Computed values

MgCd5S2Te4 (P3m1) was studied in r2SCAN, where its volume equals 31.5 Å³ per atom.

Nb4S5Se3 (P3m1) was studied in GFN1-xTB (tight binding), where its volume equals 16.5 Å³ per atom.

CaAuInGa (C2/m) (under 4.5 GPa) was studied in PET-OMat-S (machine-learned potential), where its volume equals 21.0 Å³ per atom.

AgAl5 (P-62m) was studied in LDA, where its volume equals 16.1 Å³ per atom.